First-principles data

1. reaction Ru(tmm)(CO)3* → Ru(CO)3* + tmm* on Ru(0001) precovered with 10.1 H per nm², 1.59 nm² cell, tmm: trimethylenemethane: optB88-vdW//rev-vdW-DF2 (remark: the same calculation in rev-vdW-DF2 missed its lab check on clean surfaces' barriers; the search may have missed a lower arrangement of the layer; DFT didn't follow the whole path) ETS relative to the gas-phase reactant -2.04 eV
2. the reaction Rh(acac)3* → Rh(CH3C(O)CHC(CH2)O)(acac)2* + H* on Rh(111) precovered with 0.6 acac per nm², 1.57 nm² cell, acac: acetylacetonate: optB88-vdW//rev-vdW-DF2 (remark: the same calculation in rev-vdW-DF2 missed its lab check on clean surfaces' barriers; any barrier to entering the layer is left out) ETS relative to the gas-phase reactant -2.17 eV
3. the reaction CH3OH* → CH2OH* + H* on Mo(110) precovered with 7.1 F per nm², 1.12 nm² cell: RPBE//rev-vdW-DF2 (remark: the barrier may be too high, as the path starts above the reactants' lowest state; the layer rearranges into a higher form than its reference, and a lower one may exist; any barrier to entering the layer is left out) ETS relative to the gas-phase reactant 1.02 eV